Calculations on tetragonal Al4GaBa2Si3 [P-4m2] with r2SCAN yield a colour CIELAB (L*) of 79, a colour CIELAB (a*) of -2, a colour CIELAB (b*) of 0.00 and a colour CIELAB (C*) of 2.
With r2SCAN+rVV10, we obtain for Ba3Al2Sb4 [C2/m] a colour CIELAB (L*) of 69, a colour CIELAB (a*) of 1, a colour CIELAB (b*) of -2 and a colour CIELAB (C*) of 3.